## NiAl [Pm-3m], randomly distributed O interstitials, N_defects/N_sites = 2.8/100, static ions, directional average
PBEsol + Kubo-Greenwood results
remark: not checked against measurements; not fully relaxed
residual resistivity ρ0: 32.7 uOhm cm
specific residual resistivity of the defects ρ0/c: 12 μΩ cm per % of sites

## WC [P-6m2], randomly placed S atoms on C sites, 11.8 per 100 lattice sites, or 24% of the C sites, atoms at rest, averaged over directions
PBEsol + Kubo-Greenwood results
remark: not checked against measurements
residual resistivity ρ0: 77.2 uOhm cm
specific residual resistivity of the defects ρ0/c: 6.6 μΩ cm per % of sites

## structurally amorphous RhAl, melt-quench model, fixed atomic positions
r²SCAN + Kubo-Greenwood on PBEsol geometries results
remark: this method missed its lab check on glasses; a learned potential made the glass
residual resistivity ρ0: 179 uOhm cm

## RuAl [Pm-3m], chemical (antisite) disorder, long-range order parameter S = 0.75, with 1 fully ordered and 0 fully disordered, static lattice, directionally averaged
r²SCAN + Kubo-Greenwood on PBEsol geometries results
remark: not checked against measurements; run without spin, though such a defect may be magnetic
residual resistivity ρ0: 168 uOhm cm

## VSi2 [P6222], chemical (antisite) disorder, long-range order parameter S = 0.90, with 1 fully ordered and 0 fully disordered, static lattice, directionally averaged
LDA + Kubo-Greenwood on PBEsol geometries results
remark: not checked against measurements; the host has few or slow carriers, so it may be off severalfold
residual resistivity ρ0: 150 uOhm cm

## Mo2N [I41/amd], randomly distributed substitutional O on N sites, 19% of N sites, equivalent to 6.2 per 100 total lattice sites, no thermal vibrations, isotropic average
r²SCAN + Kubo-Greenwood on PBEsol geometries results
remark: not checked against measurements; the perfect host distorts too; even the perfect host changes shape in PBEsol, so it may not keep this structure
residual resistivity ρ0: 51.8 uOhm cm
specific residual resistivity of the defects ρ0/c: 8.3 μΩ cm per % of sites

## NiSi2 [Fm-3m], chemical (antisite) disorder, long-range order parameter S = 0.74, with 1 fully ordered and 0 fully disordered, static lattice, directionally averaged
LDA + Kubo-Greenwood on PBEsol geometries results
remark: not checked against measurements
residual resistivity ρ0: 94.6 uOhm cm

## Ru [P63/mmc], randomly distributed N interstitials, N_defects/N_sites = 12.0/100, static ions, directional average
LDA + Kubo-Greenwood on PBEsol geometries results
remark: not checked against measurements
residual resistivity ρ0: 52.3 uOhm cm
specific residual resistivity of the defects ρ0/c: 4.4 μΩ cm per % of sites

## TiSi2 [Fddd], randomly located silicon vacancy defects (V_Si), 18% of Si sites, equivalent to 11.9 per 100 total lattice sites, no thermal vibrations, isotropic average
LDA + Kubo-Greenwood on PBEsol geometries results
remark: not checked against measurements; the lattice partly rebuilt itself on relaxing; a cell changed shape, which a film might not allow; not fully relaxed
residual resistivity ρ0: 154 uOhm cm
specific residual resistivity of the defects ρ0/c: 13 μΩ cm per % of sites

## W [Im-3m], randomly distributed substitutional Si on W sites, N_defects/N_sites = 6.0/100, static ions, directional average
r²SCAN + Kubo-Greenwood on PBEsol geometries results
remark: not checked against measurements; spin-orbit coupling, which is left out, would probably raise it
residual resistivity ρ0: 69.9 uOhm cm
specific residual resistivity of the defects ρ0/c: 12 μΩ cm per % of sites

## WSi2 [I4/mmm], randomly distributed H interstitials, N_defects/N_sites = 3.2/100, static ions, directional average
PBEsol + Kubo-Greenwood results
remark: not checked against measurements; over 15% unsure, as the sampled cells differ; the extrapolation to zero broadening is over 20% unsure; the cells have too few levels near the Fermi level for a sure extrapolation; may be somewhat high, as the method gives the perfect crystal a resistivity too; the host has few or slow carriers, so it may be off severalfold
residual resistivity ρ0: 5.2 uOhm cm
specific residual resistivity of the defects ρ0/c: 1.6 μΩ cm per % of sites

## W5Si3 [I4/mcm], randomly distributed substitutional W on Si sites, 17% of Si sites, equivalent to 6.2 per 100 total lattice sites, no thermal vibrations, isotropic average
LDA + Kubo-Greenwood on PBEsol geometries results
remark: not checked against measurements; spin-orbit coupling, which is left out, would probably raise it
residual resistivity ρ0: 119 uOhm cm
specific residual resistivity of the defects ρ0/c: 19 μΩ cm per % of sites